Simulation summary

- NaBiTeSe (R3m), pair: Bi Na: PET-MAD, in a cluster expansion on structures that the potential relaxed and DFT didn't order–disorder transition temperature from an MLIP-based cluster expansion 950 K, temperature for complete loss of chemical long-range order from an MLIP cluster expansion (CE) 970 K, antisite fraction at 1000 K from an MLIP-based cluster expansion 50 %, ordering energy from an MLIP-based cluster expansion 30 meV per atom
- CuGa2AsS2 (I-4m2): DFT-HSE06 HSE06 Fermi surface complexity factor for electrons 0.9, m_e* (HSE06, lightest direction) 0.17 m₀, m_e* (HSE06, heaviest direction) 0.19 m₀, HSE06 minimum direct CB1–CB2 splitting near the CBM 1.7 eV, assured Fermi surface complexity factor for electrons from HSE06 0.9, assured m*_DOS,e (HSE06) 0.16 m₀